1. ordered KBr₀.₇₅Cl₀.₂₅ (Pm-3m, cubic): r²SCAN+rVV10 NN K–Br separation 3.24 Å, NN K–Cl separation 3.24 Å
2. CuPd₂Sc₃ (P4/mmm, tetragonal): r2SCAN meta-GGA NN Sc–Cu separation 2.81 Å, NN Sc–Pd separation 2.84 Å